DFT results

At the DFT-HSE06 level, the Hf$_{Al}$-Hf$_{Al}$ complex in alpha-aluminum(III) oxide (lowest-energy configuration for each charge state) (remark: the supercell may bias an open shell's anisotropy; not checked against measurements) shows a change in formation energy at a hydrostatic volume change of -1.5% (charge +1, Fermi level at the valence band top) of 520 meV, a change in formation energy at a hydrostatic volume change of +1.5% (charge +1, Fermi level at the valence band top) of -501 meV, a change in formation energy at -2% biaxial strain in the (001) plane (charge +1, Fermi level at the valence band top) of 1373 meV, a change in formation energy at +2% biaxial strain in the (001) plane (charge +1, Fermi level at the valence band top) of -1079 meV, a change in formation energy at -1% strain under uniaxial stress along [100] in the most favourable orientation (charge +1, Fermi level at the valence band top) of 235 meV and a change in formation energy at +1% strain under uniaxial stress along [100] in the most favourable orientation (charge +1, Fermi level at the valence band top) of -194 meV.

According to DFT-HSE06, the N$_{P}$-Si$_{Ga}$ complex in zinc-blende gallium monophosphide (lowest-energy configuration for each charge state) (remark: not checked against measurements) has a change in formation energy at a hydrostatic volume change of -1.5% (charge -1, Fermi level at the valence band top) of -170 meV, a change in formation energy at a hydrostatic volume change of +1.5% (charge -1, Fermi level at the valence band top) of 156 meV, a change in formation energy at -2% biaxial strain in the (001) plane in the most favourable orientation (charge -1, Fermi level at the valence band top) of -493 meV, a change in formation energy at +2% biaxial strain in the (001) plane in the most favourable orientation (charge -1, Fermi level at the valence band top) of 32 meV, a change in formation energy at -1% strain under uniaxial stress along [110] in the most favourable orientation (charge -1, Fermi level at the valence band top) of -190 meV and a change in formation energy at +1% strain under uniaxial stress along [110] in the most favourable orientation (charge -1, Fermi level at the valence band top) of -73 meV.

According to DFT-HSE06, the Ca$_{Al}$-Si$_{Al}$ complex in wurtzite aluminium nitride (lowest-energy configuration for each charge state) (remark: the spin is unsure; the pair may not be bound; not checked against measurements) has a change in formation energy at a hydrostatic volume change of -1.5% (charge +2, Fermi level at the valence band top) of 182 meV, a change in formation energy at a hydrostatic volume change of +1.5% (charge +2, Fermi level at the valence band top) of -178 meV, a change in formation energy at -2% biaxial strain in the (001) plane (charge +2, Fermi level at the valence band top) of 44 meV, a change in formation energy at -1% strain under uniaxial stress along [100] in the most favourable orientation (charge +2, Fermi level at the valence band top) of -17 meV and a change in formation energy at +1% strain under uniaxial stress along [100] in the most favourable orientation (charge +2, Fermi level at the valence band top) of -33 meV.

According to DFT-HSE06, the Ta$_{Hf}$-Y$_{Hf}$ complex in hafnium(IV) oxide (space group Pca2$_{1}$, No. 29) (lowest-energy configuration for each charge state) (remark: the supercell may bias an open shell's anisotropy; not checked against measurements) has a change in formation energy at a hydrostatic volume change of -1.5% (charge -1, Fermi level at the valence band top) of 124 meV, a change in formation energy at a hydrostatic volume change of +1.5% (charge -1, Fermi level at the valence band top) of -115 meV, a change in formation energy at -2% biaxial strain in the (001) plane (charge -1, Fermi level at the valence band top) of 161 meV, a change in formation energy at +2% biaxial strain in the (001) plane (charge -1, Fermi level at the valence band top) of -171 meV, a change in formation energy at -1% strain under uniaxial stress along [100] (charge -1, Fermi level at the valence band top) of -6 meV and a change in formation energy at +1% strain under uniaxial stress along [100] (charge -1, Fermi level at the valence band top) of 6 meV.

At the DFT-HSE06 level, the Sb$_{Ge}$-V$_{Ge}$ complex in rutile germanium(IV) oxide (lowest-energy configuration for each charge state) (remark: the supercell may bias an open shell's anisotropy; not checked against measurements) shows a change in formation energy at a hydrostatic volume change of -1.5% (charge -2, Fermi level at the valence band top) of 281 meV, a change in formation energy at a hydrostatic volume change of +1.5% (charge -2, Fermi level at the valence band top) of -286 meV, a change in formation energy at -2% biaxial strain in the (001) plane (charge -2, Fermi level at the valence band top) of 676 meV, a change in formation energy at +2% biaxial strain in the (001) plane (charge -2, Fermi level at the valence band top) of -646 meV, a change in formation energy at -1% strain under uniaxial stress along [100] in the most favourable orientation (charge -2, Fermi level at the valence band top) of 89 meV and a change in formation energy at +1% strain under uniaxial stress along [100] in the most favourable orientation (charge -2, Fermi level at the valence band top) of -94 meV.

According to DFT-HSE06, the Cd$_{Ga}$-P$_{N}$ complex in wurtzite gallium mononitride (lowest-energy configuration for each charge state) (remark: the pair may not be bound; not checked against measurements) has a change in formation energy at a hydrostatic volume change of -1.5% (charge -1, Fermi level at the valence band top) of 423 meV, a change in formation energy at a hydrostatic volume change of +1.5% (charge -1, Fermi level at the valence band top) of -413 meV, a change in formation energy at -2% biaxial strain in the (001) plane (charge -1, Fermi level at the valence band top) of 868 meV, a change in formation energy at +2% biaxial strain in the (001) plane (charge -1, Fermi level at the valence band top) of -997 meV, a change in formation energy at -1% strain under uniaxial stress along [100] in the most favourable orientation (charge -1, Fermi level at the valence band top) of 108 meV and a change in formation energy at +1% strain under uniaxial stress along [100] in the most favourable orientation (charge -1, Fermi level at the valence band top) of -186 meV.

According to DFT-HSE06, the B$_{C}$-Cl$_{C}$ complex in 4H-carborundum (lowest-energy configuration for each charge state) (remark: not checked against measurements) has a change in formation energy at a hydrostatic volume change of -1.5% (charge +2, Fermi level at the valence band top) of 327 meV, a change in formation energy at a hydrostatic volume change of +1.5% (charge +2, Fermi level at the valence band top) of -324 meV, a change in formation energy at -2% biaxial strain in the (001) plane (charge +2, Fermi level at the valence band top) of 981 meV, a change in formation energy at +2% biaxial strain in the (001) plane (charge +2, Fermi level at the valence band top) of -638 meV, a change in formation energy at -1% strain under uniaxial stress along [100] in the most favourable orientation (charge +2, Fermi level at the valence band top) of 293 meV and a change in formation energy at +1% strain under uniaxial stress along [100] in the most favourable orientation (charge +2, Fermi level at the valence band top) of -94 meV.

According to DFT-HSE06, the N$_{Ge}$-Sn$_{Ge}$ complex in alpha-germanium (lowest-energy configuration for each charge state) has a change in formation energy at a hydrostatic volume change of -1.5% (charge 0) of -93 meV, a change in formation energy at a hydrostatic volume change of +1.5% (charge 0) of 86 meV, a change in formation energy at -2% biaxial strain in the (001) plane in the most favourable orientation (charge 0) of -191 meV, a change in formation energy at +2% biaxial strain in the (001) plane in the most favourable orientation (charge 0) of 124 meV, a change in formation energy at -1% strain under uniaxial stress along [110] in the most favourable orientation (charge 0) of -44 meV and a change in formation energy at +1% strain under uniaxial stress along [110] in the most favourable orientation (charge 0) of 30 meV.

At the DFT-HSE06 level, the Sn$_{Si}$-F$_{i}$ complex in α-quartz silicon(IV) oxide (space group P3$_{2}$21, No. 154) (lowest-energy configuration for each charge state) (remark: the supercell may bias an open shell's anisotropy; not checked against measurements) shows a change in formation energy at a hydrostatic volume change of -1.5% (charge 0) of 99 meV, a change in formation energy at a hydrostatic volume change of +1.5% (charge 0) of -98 meV, a change in formation energy at -2% biaxial strain in the (001) plane (charge 0) of 316 meV and a change in formation energy at -1% strain under uniaxial stress along [100] in the most favourable orientation (charge 0) of 48 meV.

At the DFT-HSE06 level, the Te$_{As}$-V$_{Al}$ complex in zinc-blende aluminium arsenide (lowest-energy configuration for each charge state) (remark: not checked against measurements) shows a change in formation energy at a hydrostatic volume change of -1.5% (charge -2, Fermi level at the valence band top) of -28 meV, a change in formation energy at a hydrostatic volume change of +1.5% (charge -2, Fermi level at the valence band top) of 11 meV, a change in formation energy at -2% biaxial strain in the (001) plane in the most favourable orientation (charge -2, Fermi level at the valence band top) of -207 meV, a change in formation energy at +2% biaxial strain in the (001) plane in the most favourable orientation (charge -2, Fermi level at the valence band top) of -261 meV, a change in formation energy at -1% strain under uniaxial stress along [110] in the most favourable orientation (charge -2, Fermi level at the valence band top) of -139 meV and a change in formation energy at +1% strain under uniaxial stress along [110] in the most favourable orientation (charge -2, Fermi level at the valence band top) of -66 meV.